When a two-dimensional structure of monoclinic AlNbN₂Br₂ [Pm, No. 6] (thickness 1 layer) is calculated with PBE+D3(BJ), the electron affinity is 4.4 eV.
When monoclinic ordered In₀.₇₅Ga₀.₂₅Se [Cm, No. 8] is calculated with PBE+D4 (remark: doubtful: it includes the strain energy of another functional's geometry), the enthalpy of formation is -0.5 eV/atom.
We ran r²SCAN on the orthorhombic Zn₃SO₂(110) surface [Cmc2₁, No. 36] (film 15.3 angstroms in thickness) and found that its valence band maximum below the vacuum level is 6.6 eV.
We ran PBEsol+D3 on triclinic Cd₃Br₄Cl₂ [P1̄, No. 2] (remark: doubtful) and found that its directionally averaged hole effective mass (harmonic mean) is 1.183 m₀.
We ran MACE-MPA-0 (machine-learned potential) on Ni2GeSi [Pmn21] and found that its bulk modulus B is 148 GPa.
When a two-dimensional structure of hexagonal hafnium disulfide [P6₃/mmc, No. 194] (2 monolayers) is calculated with DFT-LDA, the cleavage energy E_cl is 0.2 J m-2.
When rhombohedral Mg₈As₄Br₃Cl [R3̄m, No. 166] is calculated with GGA-PBE, the enthalpy of formation is -0.9 eV/atom.
When the matlockite-type barium hydride chloride(100) surface (film 4.4 angstroms in thickness) is calculated with GGA-PBE, the electron affinity is 1.7 eV.
We ran DFT-LDA on monoclinic Ge₂BiSbSe₅ [Cm, No. 8] and found that its volume is 25 Å³/atom.
When the orthorhombic HfZr₂CN₂(001) surface [Immm, No. 71] (film 19.6 angstroms in thickness) is calculated with GGA-PBE, the γ_surf is 2.3 J m-2.
We ran DFT-LDA on the rhombohedral sodium lutetium sulfide(112̄0) surface [R3̄m, No. 166] (film 3.8 angstroms in thickness) and found that its electron affinity is 3.0 eV.
When Ga on the Ge site in tetragonal WGeSi [I4mm, No. 107] (1/9 substitution) is calculated with GGA-PBEsol, the lattice parameter a is 3.250 Å, the cell length c is 8.023 Å, the average distance from the impurity site to the 10 nearest atoms is 2.669 Å and the relative change in volume per atom is 0.001 %.
We ran GGA-PBEsol on the (11-20) surface of CdSnP2 [P3m1] (4.1 Å film) and found that its γ_surf is 0.4 J m-2.
We ran DFT-LDA on the orthorhombic IrPtSi₂(010) surface [Pmc2₁, No. 26] (film 18.1 angstroms in thickness) and found that its density of states within about 0.2 eV of the Fermi energy is 0.175 states/eV per atom.
We ran GGA-PBE on cubic ZnCdAl₄O₈ [F4̄3m, No. 216] and found that its crystal density is 4.742 g/cm3, its mean nearest-neighbor separation is 1.958 Å, its lattice parameter a is 8.337 Å, its avg. distance from Cd to its 4 NNs is 2.097 Å and its avg. distance from Zn to its 4 NNs is 2.021 Å.
When Si on the Sn site in rutile tin dioxide [P4₂/mnm, No. 136] (1/8 substitution) is calculated with DFT-LDA (remark: doubtful: it includes the strain energy of another functional's geometry), the substitution energy is -2.3 eV.
We ran GGA-PBEsol on Se on the S site (next to 3 Cd and 3 Zn) in trigonal MgCdZnS₃ [P3m1, No. 156] (1/12 substitution) and found that its lattice parameter a is 3.692 Å, its cell length c is 9.061 Å, its average distance from the impurity site to the 6 nearest atoms is 2.667 Å and its relative change in volume per atom is 1.289 %.
We ran GGA-PBEsol on tetragonal SrPbHfTiO₆ [I4̄, No. 82] and found that its enthalpy of formation is -2.9 eV/atom.
We ran GGA-PBEsol on the orthorhombic Ti₂SnGeO₈(010) surface [Immm, No. 71] (film 9.8 angstroms in thickness) and found that its mean nearest-neighbor separation is 1.898 Å, its z_max − z_min of the slab's atomic positions is 9.078 Å and its minimum distance between any two atoms is 1.789 Å.
When BaSrHf2Pt4Bi4 [R3m] is calculated with PET-MAD-S 1.6 (machine-learned potential), the enthalpy of formation is -0.9 eV/atom.
When the tetragonal lanthanum copper oxyselenide(100) surface [P4/nmm, No. 129] (film 4.0 angstroms in thickness) is calculated with HSE, the calculated band gap is 2.1 eV. As measured, bulk LaCuOSe (P4/nmm) has a band gap of 2.8 eV (direct).
When rhombohedral PbCdSSe [R3m, No. 160] is calculated with PET-OMAD-S (machine-learned potential), the modulus of rigidity (Hill average) is 24.90 GPa, the Hill-averaged Young's modulus is 65.97 GPa, the C11 is 93.61 GPa, the C12 is 48.01 GPa, the C13 is 47.24 GPa and the C33 is 91.84 GPa.
We ran GLLB-SC on a two-dimensional structure of monoclinic ordered MoS₁.₅Te₀.₅ [Cm, No. 8] (2 monolayers) and found that its electron effective mass is 0.50 m₀.
When cubic Ta₅AuS [F4̄3m, No. 216] is calculated with rev-vdW-DF2 (remark: doubtful: it includes the strain energy of another functional's geometry), the enthalpy of formation is -0.4 eV/atom.
We ran DFT-LDA on rutile vanadium dioxide and found that its magnetic moment per atom is 0.3 μB per atom.
When the rhombohedral AuAg(101̄1) surface [R3̄m, No. 166] (film 5.0 angstroms in thickness) is calculated with GGA-PBEsol (remark: doubtful: it includes the strain energy of another functional's geometry), the γ_surf is 1.3 J m-2.
When B on the Si site in tetragonal Ge₅Si [I4̄m2, No. 119] (1/5 substitution) is calculated with GGA-PBE, the lattice parameter a is 4.006 Å, the cell length c is 16.90 Å, the average distance from the impurity site to the 4 nearest atoms is 2.154 Å and the relative change in volume per atom is -2.909 %.
We ran PBE0@PBE on the orthorhombic K₃Cl₂Br(001) surface [Immm, No. 71] (film 13.8 angstroms in thickness) and found that its electron affinity is 0.9 eV.
When Bi on the Si site (site 2 of 2) in hexagonal palladium silicide (doped with 16.7% bismuth) is calculated with GGA-PBEsol, the lattice parameter a is 6.759 Å, the cell length c is 3.348 Å, the average distance from the impurity site to the 9 nearest atoms is 2.686 Å and the relative change in volume per atom is 6.010 %.
We ran GGA-PBEsol on rhombohedral CaMgSiCO₆ [R3, No. 146] and found that its electron effective mass is 0.75 m₀.
When the tetragonal YPaO₄(110) surface [I4₁/amd, No. 141] (film 5.7 angstroms in thickness) is calculated with GGA-PBEsol, the γ_surf is 1.4 J m-2.
We ran GGA-PBE on the (10-10) surface of TiVC2 [R-3m] (4.3 Å film) and found that its work function is 4.3 eV.